First-principles data

| formula | system | functional | remark | ¹¹⁵In C_Q [MHz] | quadrupolar asymmetry parameter η_Q |
|---|---|---|---|---|---|
| amorphous multicomponent oxide with In, Ga and Zn cations in a mole ratio of 2:2:1 | In atom (neighbours O at 2.02, 2.09, 2.21, 2.30, 2.32 and 2.34 Å; nearest metal Ga at 3.04 Å; 2.71 Å from the defect) at interstitial H (charge +1; as a hydroxyl; nearest metals In at 2.3 Å, In at 2.6 Å, In at 2.7 Å, In at 2.7 Å and Ga at 3.0 Å) | LAK on r²SCAN geometries | such values missed their lab check, which had only other elements; a learned potential made the glass; includes a lasting rearrangement of the glass | -365 | 0.34 |